Simulation summary

MgAl [P-6m2]
functional: SCAN
formation energy: 0.04 eV/atom

rhombohedral CoZnSi2As2 [R3m, No. 160]
functional: MACE-MPA-0 (machine-learned potential)
remark: doubtful: it relaxed to a cell whose proportions differ from the given one's by over 8%
volume: 16.6 Å³/atom

trigonal Pb5SiC2 [P3m1, No. 156], under biaxial strain of +0.75% in the (0001) plane
functional: DFT (PBEsol)
lattice constant a: 3.352 Å
lattice constant c: 18.80 Å
density: 9.874 g/cm³
mean distance to the nearest neighbour: 2.494 Å
shortest distance from C to its first shell of neighbours: 1.439 Å
longest distance from C to its first shell of neighbours: 1.439 Å

rock-salt TiN [Fm-3m]
functional: r2SCAN meta-GGA
bulk modulus: 300 GPa
experiment: bulk modulus = 318 GPa (rock-salt)

GeSi6C [Pm], +0.8% uniaxial strain along [010]
functional: MACE-MPA-0 (machine-learned potential)
energy relative to the unstrained cell: 0.289 meV/atom
uniaxial stress, positive in tension: 0.673 GPa

inverse Heusler Mn2RuSi
functional: DFT (PBEsol)
remark: doubtful
net magnetic moment: 0.50 μB/atom

monoclinic ordered WS1.25Se0.75 [Pm, No. 6], Pm ordering, 25% unlike pairs
functional: PBE+D3(BJ)
volume: 18.3 Å³/atom

rhombohedral Ir2Co3Si10 [R-3m, No. 166]
functional: DFT (PBEsol)
volume: 13.6 Å³/atom

orthorhombic HfTa3NbC5 [Imm2, No. 44], (001)-plane biaxial strain: +1.5%, cell clamped out of plane
functional: DFT (PBE)
density of states within about 0.2 eV of the Fermi level: 0.296 states/eV per atom
energy relative to the unstrained cell: 11.35 meV/atom
mean in-plane stress, positive in tension: 10.34 GPa

hexagonal AlSn [P63/mmc, No. 194], in the GaSn lattice
functional: r2SCAN meta-GGA
density of states within about 0.2 eV of the Fermi level: 0.443 states/eV per atom
mean Fermi velocity: 10.82 10⁵ m/s

rhombohedral EuPbS2 [R-3m, No. 166], under biaxial strain of -1.5% in the (0001) plane
functional: r2SCAN meta-GGA
net magnetic moment: 1.75 μB/atom

tetragonal Cu8O3S [P-42m, No. 111], +2% uniaxial deformation along [110], cell otherwise fixed
functional: DFT (PBEsol)
hole mass (harmonic mean over directions): 0.369 m_e
uniaxial stress, positive in tension: 2.185 GPa